First-principles data

Formula  Space group  System  Method  Result
Co2NiSi6  I4/mmm  +1.2% biaxial strain parallel to (001)  DFT (PBE)  frequency of the lowest Γ-point optical mode (negative values denote imaginary frequencies) 137.2 cm⁻¹
MoVS2Se2  P-6m2  -1.2% biaxial strain parallel to (0001)  PBE+D3(BJ)  lattice strain Δd/d0 of the (0001) planes 0.479 %
LaYTa2O8  C2  -  HSE06@PBE  calculated direct band gap 6.066 eV
CuFePt2F12  P-1  -0.75% [100] uniaxial strain  MACE-MPA-0 (machine-learned potential)  strain energy 0.096 meV per atom; uniaxial stress (+ tensile, − compressive) -0.295 GPa
Cu6SeS5  Cm  -0.8% biaxial strain in the (010) plane  DFT (r2SCAN)  V/N 17.0 Å³/atom
InBP2  R3m  +2% biaxial strain parallel to (0001), zero out-of-plane strain  PBE+D3  strain energy 6.965 meV per atom; mean in-plane stress σ∥ (positive = tensile) 3.113 GPa
Pb2ZrNbO6  P4/mmm  under 20 GPa pressure  DFT (PBEsol)  calculated VBM–CBM gap 0.00 eV
CaCu5-type LaCo5  P6/mmm  -1% biaxial strain parallel to (0001)  CHGNet 0.3.0 (machine-learned potential)  strain energy 1.519 meV per atom; mean in-plane stress σ∥ (positive = tensile) -1.636 GPa
TiTa7Al2C6  P3m1  -0.5% biaxial strain parallel to (0001)  r2SCAN+rVV10  density of states N(E) averaged over approximately EF ± 0.4 eV 0.243 states/eV per atom
Zn3SSeTe  P3m1  -  SevenNet-l3i5 (machine-learned potential)  VRH shear modulus G 18.23 GPa; Young's modulus E in the Hill approximation 49.02 GPa; single-crystal elastic constant C11 74.03 GPa; single-crystal elastic constant C12 42.91 GPa; single-crystal elastic constant C13 34.74 GPa; single-crystal elastic constant C33 102.1 GPa
YAlN2  C2/m  -  WC  calculated direct band gap 1.990 eV
Zn2ZrTiO6  R3  -  DFT (PBE)  E_form -2.46 eV/atom
Fe2CoNi2  I4mm  -  DFT (PBEsol)  net magnetic moment μ 1.58 μB per atom
GaAl2N3  P3m1  +1.5% biaxial strain parallel to (10-10)  DFT (PBEsol)  strain energy 5.880 meV per atom; mean in-plane stress σ∥ (positive = tensile) 5.847 GPa
Tm2MnC2  P4/mbm  -  DFT (PBE)  E_form 0.00 eV/atom
CdTaVO6  Cm  -  DFT (PBEsol)  V/N 12.5 Å³/atom